How well do first-principles methods describe EuRu2Ge2 (I4/mmm)?

### Debye temperature
| source | value | notes |
|---|---|---|
| r²SCAN | 324 K | calculated |
| lab | 450 K | along c, from anisotropic recoil-free fraction, Eu-151 Moessbauer |
| lab | 180 K | in the basal plane, from anisotropic recoil-free fraction, Eu-151 Moessbauer |

### Lattice constant c
| source | value | notes |
|---|---|---|
| GGA-PBE | 10.16 Å | calculated |
| lab | 10.204 Å | CeAl2Ga2 type |

### Lattice constant a
| source | value | notes |
|---|---|---|
| GGA-PBE | 4.296 Å | calculated |
| lab | 4.276 Å | CeAl2Ga2 type |